When a pair made of an interstitial F atom and a Hf-for-Si substitution in α-quartz SiO₂ (net spin 1 μB at charge 0 and 0 μB at charge -1, in a metastable form at charge 0) is calculated with r2SCAN meta-GGA (remark: this method missed its lab check), the acceptor ionization energy (0/-) is 1.08 eV and the trap depth Ec − Et (0/-) is 5.53 eV.